ordered PbS0.25Se0.5Te0.25 (space group P4/mmm, tetragonal) by HLE17 → electron band mass 0.20 m₀
CsAgC2 (space group P4/mmm, tetragonal) by DFT (r2SCAN) → enthalpy of formation 0.26 eV atom⁻¹
ordered BiTa0.5Nb0.5O4 (space group C2, monoclinic) by hybrid DFT (HSE06) (remark: doubtful: it includes the strain energy of another functional's geometry) → alloy formation enthalpy from the C2/c parent compounds BiNbO4 and BiTaO4 1.201 meV per atom
NiCuN (space group P4/nmm), at 12 GPa by PBEsol+DMFT → largest long-lived d-shell local moment in the paramagnetic state 0.128 μB, maximum equal-time d-shell moment 1.138 μB, mass enhancement m*/m 1.223
NbV2MoB4 (space group Amm2) by DFT (r2SCAN) → bulk resistivity at room temperature 13.0 uOhm cm
ordered Hg0.4Zn0.6Se0.2Te0.8 (space group R3m, rhombohedral) by hybrid DFT (HSE06) → calculated min. direct gap 0.453 eV
GaAl2P2As (space group I-4m2) by DFT-PBEsol (remark: without LO-TO splitting) → highest Γ-point phonon frequency 438 1/cm
K4OCl2 (space group I4/mmm, tetragonal) by N12 → electron band mass 0.49 m₀